crystal, symmetry, case, theory, result, lab value
Hg₂GeSe₄, I4̄, -, r2SCAN+rVV10, mass density 7.09 g/cm³; cohesive energy E_c 2.62 eV atom⁻¹, "density 7.231 g/cm³ (low-temperature tetragonal, calculated from lattice parameters, X-ray)"
ordered Ga₀.₈₇₅Al₀.₁₂₅, Pm, "wavelength: 633, thickness: 10", r2SCAN+rVV10, plasma energy (minimum over polarisation directions) 2.29 eV; reflectivity at 633 nm 64 %; quasi-static Q_LSPR (−ε_1/ε_2) at 633 nm 0.00; lightness index L* 86; CIE a* -2; b* (yellowness/blueness) -7, -
RaPb₂Cl₆, P3̄m1, -, r2SCAN+rVV10, mean atomic volume 30.3 A^3/atom, -
NH₄(Cl₂)Cl, P4/nmm, -, optB86b-vdW, mean atomic volume 16.8 A^3/atom, -
Sc9B4C3, R-3m, -, DFT (r2SCAN), highest magnetic moment on any atom 0.07 Bohr magnetons; μ_0M 0.01 T; abs((N_↑ − N_↓)/(N_↑ + N_↓)) at E_F 5 %; FM stabilisation energy against the most favourable competing order 5 meV per magnetic atom, -
RuBi4Br2, C2/m, -, hybrid DFT (HSE06), calculated bandgap energy 1.00 eV, -
CuGe₂P₂, I4₁/amd, -, "PBEsol, Reuss's bound at 300 K", bulk modulus in the Reuss approximation at room temperature calculated with the PBEsol functional 83.9 GPa, -
ordered Na₀.₅Li₀.₅F, P3m1, -, DFT (r2SCAN), ε_inf 1.81, -
NbH (niobium monohydride), I4̄m2, -, "phonons alone in PBEsol, at 300 K", electron mean free path at room temperature 13.3 nm, -
TmPd₄Al, I4/mmm, -, DFT (r2SCAN), mean atomic volume 15.8 A^3/atom, -
Cs2Bi2GeTe5, R3m, -, "r2SCAN, of the electrons alone, at long wavelengths", refractive index anisotropy (Δn) 1.240; n 3.550, -
BiMgO(BO₃), Pnma, -, "HSE06, on the structure from r2SCAN+rVV10, of the electrons alone, at long wavelengths", refractive index n (HSE06) 1.897; HSE06 birefringence 0.143, -